Computed values

r2SCAN+SOC gives Nb1 P1 Si1 in P4/nmm a ΔHf of -0.72 eV/atom.
r2SCAN+D3(BJ) predicts that Ga3 Hg3 S3 Se1 Te2 in P31m has a ΔHf of -0.33 eV/atom.